Computed values

We ran DFT (PBEsol) on the (11-20) surface of Mg2Pb2SnS5 (space group R-3m) (7.9 Å film) and found that its average nearest-neighbor distance ⟨d_NN⟩ is 2.544 Å, its extent of the slab's atomic coordinates along the surface normal is 7.443 Å and its minimum interatomic distance is 2.420 Å.
When the InIr₄Y₅ (110) surface (space group P4/mmm, #123) (9.4 Å slab) is calculated with DFT (r2SCAN), the average nearest-neighbor distance ⟨d_NN⟩ is 2.877 Å, the extent of the slab's atomic coordinates along the surface normal is 7.399 Å and the minimum interatomic distance is 2.747 Å.